Computed values

formula; symmetry; case; functional; remark; result
trigonal ZrTi₂S₂Se₄; No. 156; -; HSE06+D3(BJ); -; "arithmetic mean of the Voigt and Reuss shear moduli 35.34 GPa; VRH Young's modulus 84.56 GPa; single-crystal elastic constant C11 138.1 GPa; single-crystal elastic constant C12 27.15 GPa; single-crystal elastic constant C13 13.43 GPa; single-crystal elastic constant C33 64.75 GPa"
NbIr3; R-3m; -; PET-OMAD-S (machine-learned potential); -; "arithmetic mean of the Voigt and Reuss shear moduli 191.2 GPa; VRH Young's modulus 474.4 GPa; single-crystal elastic constant C11 493.6 GPa; single-crystal elastic constant C12 209.5 GPa; single-crystal elastic constant C44 233.4 GPa; maximum phonon frequency at Γ (simulation cell) 217.3 cm⁻¹"
rhombohedral Cd₃MnSe₄; No. 160; -; PBEsol; not the ground state; "arithmetic mean of the Voigt and Reuss shear moduli 14.48 GPa; VRH Young's modulus 39.81 GPa; single-crystal elastic constant C11 77.37 GPa; single-crystal elastic constant C12 44.61 GPa; single-crystal elastic constant C13 37.86 GPa; single-crystal elastic constant C33 79.46 GPa"
tetragonal InGa₂AlP₄; No. 82; -; PET-OMAD-S (machine-learned potential); -; "arithmetic mean of the Voigt and Reuss shear moduli 38.36 GPa; VRH Young's modulus 98.49 GPa; single-crystal elastic constant C11 110.0 GPa; single-crystal elastic constant C12 59.51 GPa; single-crystal elastic constant C13 58.77 GPa; single-crystal elastic constant C33 109.2 GPa"
MgHgPb2P4; I-4; -; PET-OMAD-S (machine-learned potential); -; "arithmetic mean of the Voigt and Reuss shear moduli 20.91 GPa; VRH Young's modulus 55.55 GPa; single-crystal elastic constant C11 69.75 GPa; single-crystal elastic constant C12 45.86 GPa; single-crystal elastic constant C13 45.30 GPa; single-crystal elastic constant C33 73.14 GPa"
CdAs2; I4122; -; PBEsol; -; "arithmetic mean of the Voigt and Reuss shear moduli 20.32 GPa; VRH Young's modulus 53.02 GPa; single-crystal elastic constant C11 50.88 GPa; single-crystal elastic constant C12 38.75 GPa; single-crystal elastic constant C13 37.01 GPa"
cubic Hf₂PdAg; No. 225; -; MACE-MPA-0 (machine-learned potential); -; "arithmetic mean of the Voigt and Reuss shear moduli 24.88 GPa; VRH Young's modulus 69.86 GPa; single-crystal elastic constant C11 132.8 GPa; single-crystal elastic constant C12 115.2 GPa; single-crystal elastic constant C44 48.24 GPa; Poisson's ratio νH in the Hill approximation 0.404"
tetragonal Sc₂PdCu; No. 123; -; MACE-MPA-0 (machine-learned potential); -; "arithmetic mean of the Voigt and Reuss shear moduli 38.86 GPa; VRH Young's modulus 101.7 GPa; single-crystal elastic constant C11 130.1 GPa; single-crystal elastic constant C12 67.71 GPa; single-crystal elastic constant C13 64.77 GPa; single-crystal elastic constant C33 142.1 GPa"
cubic Mg₃HgS₄; No. 215; -; PBEsol+D3(BJ); -; "arithmetic mean of the Voigt and Reuss shear moduli 14.84 GPa; VRH Young's modulus 41.25 GPa; single-crystal elastic constant C11 72.75 GPa; single-crystal elastic constant C12 57.07 GPa; single-crystal elastic constant C44 22.71 GPa"
tetragonal K₂Mg₂SbP; No. 99; 1 + 1 superlattice; PBEsol; -; "arithmetic mean of the Voigt and Reuss shear moduli 18.04 GPa; VRH Young's modulus 44.30 GPa; maximum phonon frequency at Γ (simulation cell) 301.6 cm⁻¹; Poisson's ratio νH in the Hill approximation 0.228; polycrystalline longitudinal elastic wave velocity vl 4.295 km s⁻¹; transverse wave speed cT in a polycrystalline solid 2.550 km s⁻¹"
PbSn4Se5; R-3m; -; PET-OMat-S (machine-learned potential); -; "arithmetic mean of the Voigt and Reuss shear moduli 22.71 GPa; VRH Young's modulus 58.63 GPa; single-crystal elastic constant C11 75.49 GPa; single-crystal elastic constant C12 25.12 GPa; single-crystal elastic constant C13 38.89 GPa; single-crystal elastic constant C33 63.68 GPa"
MgHgZnS3; Cm; -; PET-OMAD-S (machine-learned potential); -; "arithmetic mean of the Voigt and Reuss shear moduli 20.28 GPa; VRH Young's modulus 54.92 GPa; Poisson's ratio νH in the Hill approximation 0.354; polycrystalline longitudinal elastic wave velocity vl 4.313 km s⁻¹; transverse wave speed cT in a polycrystalline solid 2.050 km s⁻¹; Debye temperature (elastic) 244.4 K"
tetragonal Mg₂Sc₂Pd; No. 139; -; PET-OMAD-S (machine-learned potential); -; "arithmetic mean of the Voigt and Reuss shear moduli 28.15 GPa; VRH Young's modulus 72.51 GPa; single-crystal elastic constant C11 95.09 GPa; single-crystal elastic constant C12 34.25 GPa; single-crystal elastic constant C13 48.10 GPa; single-crystal elastic constant C33 65.49 GPa"
orthorhombic MgCdAs₄; No. 22; -; r²SCAN; -; "arithmetic mean of the Voigt and Reuss shear moduli 20.82 GPa; VRH Young's modulus 53.96 GPa; maximum phonon frequency at Γ (simulation cell) 294.3 cm⁻¹; ΔH_mix relative to CdAs₂ (I4122) and MgAs₂ (I4122) 2.369 meV atom⁻¹; Poisson's ratio νH in the Hill approximation 0.296; polycrystalline longitudinal elastic wave velocity vl 3.840 km s⁻¹"
orthorhombic Cs₂PtCl₂Br₂; No. 25; -; PET-OMAD-S (machine-learned potential); -; "arithmetic mean of the Voigt and Reuss shear moduli 6.17 GPa; VRH Young's modulus 15.35 GPa; Poisson's ratio νH in the Hill approximation 0.245; polycrystalline longitudinal elastic wave velocity vl 2.057 km s⁻¹; transverse wave speed cT in a polycrystalline solid 1.195 km s⁻¹; Debye temperature (elastic) 117.4 K"
tetragonal calcium disulphide; No. 140; -; PET-OMat-S (machine-learned potential); -; "arithmetic mean of the Voigt and Reuss shear moduli 32.55 GPa; VRH Young's modulus 81.08 GPa; single-crystal elastic constant C11 90.70 GPa; single-crystal elastic constant C12 60.43 GPa; single-crystal elastic constant C13 20.33 GPa; single-crystal elastic constant C33 98.02 GPa"